First-principles data

With DFT (r2SCAN), we obtain for Nb (Im-3m) (remark: not checked against measurements) a percentage Nb s character of the projected density of states at the Fermi level of 10 %, a Nb p-orbital share of the PDOS at E_F of 5 % and a Nb d-orbital share of the PDOS at E_F of 85 %.
With DFT (r2SCAN), we obtain for tetragonal Rh2Si2Y (I4/mmm) (remark: not checked against measurements) a percentage Y s character of the projected density of states at the Fermi level of 1 %, an Y p-orbital share of the PDOS at E_F of 1 %, an Y d-orbital share of the PDOS at E_F of 31 %, a percentage Si s character of the projected density of states at the Fermi level of 2 %, a Si p-orbital share of the PDOS at E_F of 22 % and a Si d-orbital share of the PDOS at E_F of 2 %.
With DFT (r2SCAN), we obtain for tetragonal MoNTa (P4/nmm) (remark: not checked against measurements; the lattice has imaginary phonons at 295 K in one or more functionals) a percentage Ta s character of the projected density of states at the Fermi level of 2 %, a Ta p-orbital share of the PDOS at E_F of 1 %, a Ta d-orbital share of the PDOS at E_F of 45 %, a percentage Mo s character of the projected density of states at the Fermi level of 1 %, a Mo p-orbital share of the PDOS at E_F of 1 % and a Mo d-orbital share of the PDOS at E_F of 44 %.
Calculations on C15 Al2Lu with DFT (r2SCAN) (remark: not checked against measurements) yield a percentage Lu s character of the projected density of states at the Fermi level of 4 %, a Lu p-orbital share of the PDOS at E_F of 2 %, a Lu d-orbital share of the PDOS at E_F of 56 %, a percentage Al s character of the projected density of states at the Fermi level of 3 %, an Al p-orbital share of the PDOS at E_F of 34 % and an Al d-orbital share of the PDOS at E_F of 1 %.
With DFT (r2SCAN), we obtain for hcp Mg (P63/mmc) (remark: not checked against measurements) a percentage Mg s character of the projected density of states at the Fermi level of 39 %, a Mg p-orbital share of the PDOS at E_F of 59 % and a Mg d-orbital share of the PDOS at E_F of 2 %.
With DFT (r2SCAN), we obtain for Heusler ScCu2In (Fm-3m) (remark: not checked against measurements) an In p-orbital share of the PDOS at E_F of 19 %.
Calculations on IrO2 (P42/mnm) with DFT (r2SCAN) (remark: not checked against measurements) yield a percentage Ir s character of the projected density of states at the Fermi level of 1 %, an Ir p-orbital share of the PDOS at E_F of 1 %, an Ir d-orbital share of the PDOS at E_F of 56 % and an O p-orbital share of the PDOS at E_F of 42 %.
With DFT (r2SCAN), we obtain for LaNi2Si (R-3m) (remark: not checked against measurements) a Ni d-orbital share of the PDOS at E_F of 39 %, a percentage Si s character of the projected density of states at the Fermi level of 1 % and a Si p-orbital share of the PDOS at E_F of 16 %.
Calculations on beta-lithium aluminide (Fd-3m) with DFT (r2SCAN) (remark: not checked against measurements) yield a percentage Li s character of the projected density of states at the Fermi level of 28 %, a Li p-orbital share of the PDOS at E_F of 2 %, a percentage Al s character of the projected density of states at the Fermi level of 28 %, an Al p-orbital share of the PDOS at E_F of 39 % and an Al d-orbital share of the PDOS at E_F of 3 %.
Calculations on tetragonal CdPt2Zn (P4/mmm) with DFT (r2SCAN) (remark: not checked against measurements) yield a percentage Zn s character of the projected density of states at the Fermi level of 6 %, a Zn p-orbital share of the PDOS at E_F of 6 % and a Zn d-orbital share of the PDOS at E_F of 1 %.
With DFT (r2SCAN), we obtain for L12 Ir3Sc (Pm-3m) (remark: not checked against measurements) a percentage Sc s character of the projected density of states at the Fermi level of 8 %, a Sc p-orbital share of the PDOS at E_F of 1 %, a Sc d-orbital share of the PDOS at E_F of 13 %, a percentage Ir s character of the projected density of states at the Fermi level of 4 %, an Ir p-orbital share of the PDOS at E_F of 4 % and an Ir d-orbital share of the PDOS at E_F of 70 %.
With DFT (r2SCAN), we obtain for A15 Mo3Sn (Pm-3n) (remark: not checked against measurements) a percentage Mo s character of the projected density of states at the Fermi level of 2 %, a Mo p-orbital share of the PDOS at E_F of 2 %, a Mo d-orbital share of the PDOS at E_F of 92 %, a Sn p-orbital share of the PDOS at E_F of 4 % and a Sn d-orbital share of the PDOS at E_F of 1 %.